| Compound | Symmetry | Case | Functional | Density of states within about 0.4 eV of the Fermi level [states/eV per atom] |
|---|---|---|---|---|
| Pd2 Si2 Y1 | I4/mmm | Pt substitutional on Pd (Pt_{Pd}), 25% Pt | HSE12s | 0.389 |